First-principles data

We ran r2SCANh on KHgC3N3S3 [#11] and found that its computed widest band gap in the vicinity of the Fermi level is 2.994 eV and its computed gap between the highest occupied and lowest unoccupied levels is 2.994 eV.

When Na2MnSnSe4 [#82] is calculated with HSE06, the computed widest band gap in the vicinity of the Fermi level is 2.464 eV, the computed gap between the highest occupied and lowest unoccupied levels is 2.464 eV and the maximum site-projected spin moment is 4.533 μ_B.